Simulation summary

[hybrid DFT (HSE06)] tetragonal Au₂ZnAt₄ (P4̄2m, #111), Al_{Zn} defect, on 1 of 4 sublattice sites (remark: doubtful: the k-mesh, or the interpolation on it, may be too coarse): calculated largest energy gap near the Fermi level = 1.022 eV
[DFT-PBEsol] monoclinic MnBiS₂Br (C2/m, #12) (remark: not the ground state): largest local spin magnetic moment μ_spin = 4.341 μ_B
[hybrid DFT (HSE06)] hexagonal Zr₃Ti₃Sn₂Si (P6̄2m, #189), Mo_{Zr} defect, on 1 of 9 sublattice sites: density of electronic states g(E) within roughly 0.4 eV on either side of the Fermi level = 0.325 states/eV per atom
[PET-OMat-S (machine-learned potential)] monoclinic Cd₆S₂Se₃Te (Cm, #8), Bi_{Se} defect (site 2 of 3), on 1 of 9 sublattice sites: energy of substitution = 2.26 eV
[MEAM (force field)] hexagonal CoPd(112̄0) surface (P6̄m2, #187), 4.0 Å thick film: surface energy = 1.91 J m⁻²
[DFT (r2SCAN)] sodalite-type Cd₄Al₆O₁₂S: calculated largest energy gap near the Fermi level = 3.368 eV, calculated HOMO-LUMO gap = 3.368 eV
[hybrid DFT (HSE06)] gallium(III) phosphide (GaP), Sc_{Ga} defect, on 1 of 16 sublattice sites: calculated largest energy gap near the Fermi level = 2.268 eV, calculated HOMO-LUMO gap = 2.268 eV [observed: undoped GaP (zincblende, F-43m): band gap 2.27 eV (300 K, indirect)]
[SOGGA] TaNb2Co9 (R-3m), (0001) surface, 6.2 Å film (remark: doubtful: it includes the strain energy of another functional's geometry): surface energy = 3.08 J m⁻²
[hybrid DFT (HSE06)] tetragonal BaCu₂P₂ (P4/nmm, #129), neutral Hᵢ defect, 30-atom cell, μi = μi(pure element) (remark: doubtful: it includes the strain energy of another functional's geometry): E_f = 0.00 eV
[r2SCAN+D3(BJ)-ATM+SOC] tetragonal BaGaSbF (P4/nmm, #129): E_f = -1.93 eV atom⁻¹
[PET-OMat-S (machine-learned potential)] tetragonal CaPt₃P(100) surface (I4mm, #107), 8.0 Å thick film: surface energy = 1.06 J m⁻²
[hybrid DFT (HSE06)] monoclinic Co₅Ni₂Al₇ (C2/m, #12), neutral Ni_{Al} defect (next to 6 Al, 6 Co and 2 Ni), 28-atom cell, μi = μi(pure element) (remark: doubtful: it includes the strain energy of another functional's geometry): E_f = 1.17 eV
[hybrid DFT (HSE06)] tetragonal ScTaGa(100) surface (P4/nmm, #129), 9.7 Å thick film: calculated band-gap energy = 0.00 eV
[r2SCAN-L] tetragonal Co₄Pt₅Zn (P4/mmm, #123): E_f = -0.16 eV atom⁻¹
[hybrid DFT (HSE06)] RhNbO4 (P2/c), (001) surface, 7.7 Å film: calculated band-gap energy = 1.64 eV
[r2SCAN+rVV10] RaSb2O6 (P-31m), Ge substituting for Sb, 1 in 12: M_tot per cell = 1 μ_B, largest local spin magnetic moment μ_spin = 0.136 μ_B
[DFT (LDA)] cubic TiFeCoGa(110) surface (F4̄3m, #216), 8.1 Å thick film (remark: doubtful: it includes the strain energy of another functional's geometry): surface energy = 2.91 J m⁻²
[HISS+SOC] tetragonal sodium aluminum iodide (NaAlI₄) (I4̄, #82), (100) slab, 14.3 Å thick film: calculated min. direct gap = 5.118 eV
[r2SCAN+D4] monoclinic Sr₂LuBiO₆(010) surface (P2₁/c, #14), 11.9 Å thick film: calculated band-gap energy = 1.26 eV
[GAM] orthorhombic MgHg₃SeTe₃ (Pmm2, #25): cell volume per atom = 36.4 A^3/atom
[optB88-vdW] double perovskite La₂CoPtO₆(010) surface, 5.8 Å thick film: net magnetization = 0.30 μB per atom
[hybrid DFT (HSE06)] orthorhombic YWN₃(001) surface (Cmcm, #63), 12.0 Å thick film: EA = 4.62 eV
[hybrid DFT (HSE06)] rhombohedral Ga₇N₄P₃ (R3m, #160), Si_{P} defect (site 2 of 3), x_Si = 11.1% (remark: doubtful: the cell isn't fully relaxed): calculated HOMO-LUMO gap = 0.000 eV
[rVV10] VSn2Pt2Se10 (P-3m1): unit-cell parameter a = 3.825 Å, unit-cell parameter c = 28.12 Å